C2CuNa (space group P4/mmm); mBEEF; E_f: 0.23 eV per atom
TiW (space group Fd-3m), constrained to the VW lattice; r2SCAN+SOC; density of states N(E) averaged over approximately EF ± 0.2 eV: 1.305 states/eV per atom; average Fermi velocity: 4.501 10⁵ m/s
Nb2SSe3 (space group P3m1); r2SCAN+D3(BJ); E_f: -1.06 eV per atom
ZrIr2Zn (space group P4/mmm), -0.75% biaxial strain in the (110) plane; PET-OMat-S (machine-learned potential) (remark: without LO-TO splitting); highest-frequency Γ mode without LO–TO splitting: 216 cm^-1
Mn2Pb (space group P63/mmc); TM; magnetic moment per atom: 2.14 μ_B/atom
TaRh (space group P4/mmm); LDA; density of states N(E) averaged over approximately EF ± 0.4 eV: 0.790 states/eV per atom
SrS (space group R3m); HSE06; calculated E_gap: 3.57 eV [measured: SrS (Fm-3m): band gap 4.1 eV (298 K)]
AlCZr3 (space group Pm-3m), constrained to the Ti3AlC lattice; optB88-vdW; density of states N(E) averaged over approximately EF ± 0.2 eV: 0.337 states/eV per atom
Pb4SnTe5 (space group I4/mmm); MACE-MPA-0 (machine-learned potential); lowest zone-centre optic mode frequency (negative when imaginary): -40.91 cm^-1
Ge4PbSi (space group Cc); PET-OMat-S (machine-learned potential); G_VRH: 33.48 GPa; Hill-averaged Young's modulus: 82.58 GPa; frequency of the highest optical mode at Γ in the computed cell: 354.7 cm^-1; ΔE_mix vs. Imm2 PbGe2 and Imm2 SiGe2: 20.22 meV atom⁻¹; ν_VRH: 0.233; longitudinal sound velocity vl (polycrystalline): 4.138 km s⁻¹
CaNiRh (space group Imma); PET-OMat-S (machine-learned potential); K0: 106 GPa
BiSb7 (space group R3m); PBEsol; D_calc: 7.175 g/cm3; ⟨dNN⟩: 2.931 Å; lattice constant a: 8.691 Å; lattice constant c: 11.27 Å; average distance from Bi to its 6 nearest neighbors: 3.146 Å; average distance from Sb to its 6 nearest neighbors: 3.146 Å
HfScIn (space group P4/nmm); r2SCAN; E_f: -0.28 eV per atom
NiAu (space group P4/nmm), at 4 GPa; r2SCAN+rVV10; density of states N(E) averaged over approximately EF ± 0.2 eV: 0.707 states/eV per atom; average Fermi velocity: 3.367 10⁵ m/s; DOS spin polarization near EF: -61.50 %; maximum local spin moment: 0.676 Bohr magnetons
Al2CaO4 (space group P6322); HSE06; D_calc: 2.808 g/cm3; ⟨dNN⟩: 1.863 Å; lattice constant a: 5.042 Å; lattice constant c: 8.490 Å; average Ca-site bond length (9 nearest neighbors): 2.763 Å [measured: Al2CaO4 (phase not stated): density 2.981 g/cm³ (298 K, monoclinic)]
Ag2MnS4Sn (space group I-42m); HSE06; magnetic moment per atom: 0.00 μ_B/atom
BrIPb (space group P21/m), -2% equibiaxial strain in (100); rVV10 (remark: without LO-TO splitting); highest-frequency Γ mode without LO–TO splitting: 123 cm^-1
CHf2 (space group P-3m1); PBEsol; density of states N(E) averaged over approximately EF ± 0.2 eV: 0.650 states/eV per atom; average Fermi velocity: 3.294 10⁵ m/s; direction-averaged ωp: 3.826 eV; ħω_p,ab: 4.271 eV; c-axis Drude plasma frequency: 2.724 eV; direction-averaged ρλ: 14.20 10⁻¹⁶ Ω m²
Al2IrPt (space group Cmme); HSE06; E_f: -1.02 eV per atom
GeMgO3 ilmenite; PBEsol; lattice constant a: 4.962 Å; lattice constant c: 13.76 Å; D_calc: 4.923 g/cm3; ⟨dNN⟩: 1.902 Å [measured: a = 4.936, c = 13.76 Å (ilmenite), density 4.97 g/cm³ (ilmenite)]
GaInP2 (space group Cmmm); PBEsol (remark: doubtful); mean electronic dielectric constant ε∞: 10.26; directionally averaged long-wavelength refractive index: 3.203
B4AsP3 (space group Cm); HSE06; average distance from As to its 4 nearest neighbors: 2.031 Å; average distance from P to its 4 nearest neighbors: 1.971 Å
Ag2CaIn (space group I4/mmm); GAM; density of states N(E) averaged over approximately EF ± 0.4 eV: 0.438 states/eV per atom
CSi3 (space group C2/m); LDA; calculated E_gap: 0.00 eV